A complex of interstitial fluorine and a molybdenum substitutional on indium (F_{i}–Mo_{In}) in bixbyite In2O3 (charge +1, spin 1/2, on the In site with 6 O at a mean 2.19 Å, about C1 symmetry, nucleus: Mo with 6 O at 1.85 to 2.18 Å and 1 F at 2.07 Å, part of the defect and with the most spin) was studied in r²SCAN on HSE06 geometries (remark: transition-metal guests' couplings missed their lab check; the orbital term is left out, and may be large), where its isotropic ⁹⁵Mo hyperfine coupling a equals 90.5 MHz and its axial ⁹⁵Mo hyperfine coupling b (A∥ = a + 2b) equals 31.8 MHz.